PBEsol on r²SCAN geometries gives dissolved La in TaC in Fm-3m (rich limits set by the pure elements or spontaneous vacancies, ignoring other compounds) (remark: the same calculation in r2SCAN missed its lab check) an activation energy for Ta-vacancy-mediated diffusion at equilibrium under Ta-rich conditions, referenced to the most stable site of 8.43 eV and an activation energy for Ta-vacancy-mediated diffusion at equilibrium under C-rich conditions, referenced to the most stable site of 8.00 eV.